Simulation summary

Formula  Space group  System  Functional  Remark  E_f [eV]
Ba1 Cu2 F2 S2 Sr1  P4mm  V_Cu[0] center, 32-atom supercell, elemental reference states  DFT (r2SCAN)  -  0.3
Al2 Ca1 Pd1 Pt1  P4/nmm  V_Al[0] center (5-fold site), 30-atom supercell, elemental reference states  r2SCAN+SOC  doubtful: it includes the strain energy of another functional's geometry  1.9